First-principles data

crystal; system; theory; remark; (+1/0) charge transition level above the VBM of 4H-SiC [eV]; (0/-1) charge transition level above the VBM of 4H-SiC [eV]; (0/-2) charge transition level above the VBM of 4H-SiC [eV]
near-interface oxygen interstitial in SiO2/4H-SiC(1-100); d = 1.8 Å into 4H-SiC (interface 2), q = +2: 1 C + 1 Si bonded, q = -2: 3 Si bonded; r²SCAN; "one site in one model; one charge is only metastable; includes a wider rearrangement of the stack; the defect moves or rebonds away from this site; the same calculation in HSE06 missed its lab check"; -0.83; 4.46; 3.13